crystal; space group; system; functional; remark; result
InGaZnO₄; P2/m; tin-zinc pair (SnGa–ZnGa), Ga and Zn ordered in rows, charge +1, spin 1/2, about C1 symmetry, nucleus: Zn with 4 O at 1.95 to 2.11 Å, part of the defect, 2.11 Å from the atom with the most spin; HSE06; the isotropic part lacks core polarization; "a_iso(⁶⁷Zn) -10.8 MHz; ⁶⁷Zn anisotropic hyperfine constant b (A∥ = a + 2b) -0.48 MHz"
Nb adatom on θ-TaN(0001) with 1 ML NH at the next N sites; -; -; transition-state theory on rev-vdW-DF2; "the same calculation in r2SCAN+rVV10 missed its lab check on barriers; the adatom is metastable, as it's lower once it enters or rearranges the surface; it has partly or wholly broken a bond of the surface; an idealized termination; the prefactor is assumed, and may be tenfold off"; "per-path rate constant for hopping in the lowest-barrier direction at 25 °C 4.4e-21 s⁻¹; per-path rate constant for hopping in the lowest-barrier direction at 100 °C 2.5e-14 s⁻¹; per-path rate constant for hopping in the lowest-barrier direction at 250 °C 1.4e-06 s⁻¹; per-path rate constant for hopping in the lowest-barrier direction at 400 °C 0.029 s⁻¹"